r²SCAN gives Gd2PtBi [Pm-3m] a density of 11.73 g/cm³, an energy above competing phases of 279 meV/atom, a cohesive energy of 4.91 eV/atom and a states at Fermi level of 0.65 per eV per atom. r²SCAN gives AlN [Fm-3m, no. 225] a density of 4.14 g/cm³, an energy above competing phases of 168 meV/atom and a cohesive energy of 5.65 eV/atom. In the lab, AlN (P63mc) shows a cohesive energy of 5.76 eV per atom (heats of formation). In the lab, AlN (hexagonal, P63mc) shows a density of 3.26 g/cm³ (theoretical). r²SCAN+rVV10 predicts that AlBi3O6 [R3, no. 146] has a density of 8.95 g/cm³, an energy above competing phases of 157 meV/atom and a cohesive energy of 4.52 eV/atom. GGA-PBE gives Na2RbI3 [P-3m1, no. 164] a density of 3.54 g/cm³, an energy above competing phases of 18 meV/atom and a cohesive energy of 2.49 eV/atom. GGA-PBE predicts that Zr2SiB2 [P-6m2] has a density of 5.62 g/cm³, an energy above competing phases of 164 meV/atom, a cohesive energy of 6.72 eV/atom and a states at Fermi level of 0.24 per eV per atom. r²SCAN+rVV10 predicts that Tl4ZrO4 [I-4] has a density of 8.30 g/cm³, an energy above competing phases of 170 meV/atom and a cohesive energy of 4.53 eV/atom. GGA-PBE gives YKF4 [I41/amd, no. 141] a density of 3.64 g/cm³ and a cohesive energy of 5.29 eV/atom. Measurements on YKF4 (phase not stated) find a density of 3.6 g/cm³. r²SCAN+U predicts that CrAu2LiF6 [Fm-3m, no. 225] has a density of 7.90 g/cm³ and an energy above competing phases of 250 meV/atom. r²SCAN+rVV10 gives ferroelectric KDP (KH2PO4) a density of 2.41 g/cm³, an energy above competing phases of -25 meV/atom and a cohesive energy of 4.57 eV/atom. As measured, KH2PO4 (I-42d) has a density of 2.34 g/cm³ (single crystal, 293 K). r²SCAN+U predicts that PbSb2O6-type MnSb2O6 has a density of 5.96 g/cm³. r²SCAN+rVV10 predicts that BeRb3Cl5 [Fm-3m, no. 225] has a density of 2.47 g/cm³, an energy above competing phases of 80 meV/atom and a cohesive energy of 3.53 eV/atom. r²SCAN+U gives MnLi4F8 [P2, no. 3] a density of 2.77 g/cm³ and an energy above competing phases of 60 meV/atom. r²SCAN+rVV10 predicts that Tl3PS4 [P-1] (no spin) has a density of 6.23 g/cm³ and a cohesive energy of 3.36 eV/atom. As measured, Tl3PS4 (K3PS4 type, Pnma) has a density of 6.04 g/cm³ (X-ray density, X-ray diffraction). r²SCAN predicts that He2NiMoF6 [Fm-3m, no. 225] has a density of 3.73 g/cm³ and a cohesive energy of 3.55 eV/atom. r²SCAN+U gives LiTiVO4 [Pmn21] a density of 3.96 g/cm³ and an energy above competing phases of 23 meV/atom. GGA-PBE predicts that Nb3Zr2Sb3 [P63/mcm, no. 193] has a density of 8.18 g/cm³, an energy above competing phases of 276 meV/atom, a cohesive energy of 5.41 eV/atom and a states at Fermi level of 0.89 per eV per atom.